First-principles data

Crystal; Space group; Case; Functional; Remark; Result
SnSi3O8; C2; -; DFT-LDA; without LO-TO splitting; highest phonon wavenumber at q = 0 (without LO–TO splitting) 1104 cm-1
TiZrGe; Cmcm; -1.2% biaxial strain in the (001) plane; DFT (PBEsol); -; "unit-cell edge length a 3.781 Å; b 9.906 Å; lattice parameter c 5.636 Å; theoretical density 6.661 g/cc; average nearest-neighbor distance 2.635 Å; minimum first-shell coordination distance d_min of Ti 2.595 Å"
Ge7C; P-43m; +3% biaxial strain in the (001) plane; DFT (PBE); -; DOS within ~0.2 eV of EF 0.121 states/eV per atom
Hg2Zn3SeTe4; Imm2; -1.5% biaxial strain in the (001) plane; PET-OMat-S (machine-learned potential); -; "total energy per atom referenced to zero strain 2.177 meV atom⁻¹; average in-plane stress (tensile positive) -0.746 GPa"